Calculated properties

Compound  Space group  Functional  Result
Ge3As2P  No. 12  r2SCAN+rVV10  me* 0.28 m_e
LaRu2SiP  No. 107  r2SCAN meta-GGA  average Bader charge of La 1.58 e; average Bader charge of Ru -0.62 e; average Bader charge of Si 0.31 e; average Bader charge of P -0.64 e
BaIr2P2  No. 15  r2SCAN meta-GGA  average QTAIM atomic volume of Ba 25.1 Å³; average QTAIM atomic volume of Ir 21.2 Å³; average QTAIM atomic volume of P 16.2 Å³
Rb2CuCl4·2H2O  P42/mnm  r2SCAN+U  Vzz(Rb) 0.70 ×10²¹ V/m²; ηQ(Rb) 0.00; Rb quadrupolar coupling constant CQ (absolute value) 2.26 MHz; maximum rubidium nuclear quadrupole resonance (NQR) frequency 1.13 MHz; Vzz(Cu) -15.6 ×10²¹ V/m²; ηQ(Cu) 0.23